compound; system; method; remark; Hf 4f7/2 core ionization energy (relative to the vacuum level of the surface with no adsorbate, calibrated using one experimental peak) [eV]
hydroxylated monoclinic HfO2(001), with 7.6 bridging OH per nm²; "surface Hf atom (bonded to 5 O, and to F of the adsorbate; 1.3 Å below the adsorbate-free surface's top heavy atom) beside reacted NF3 (split into NO (with O from the slab, on O) and 3 × F (on Hf)), coverage 0.95 per nm²"; HSE06 ΔSCF on r2SCAN+rVV10 geometries; "its lab check passed, but had no case like this; its calibration, in a metal, may not carry over; other products may be lower; less sure for a transition metal in a compound"; 21.42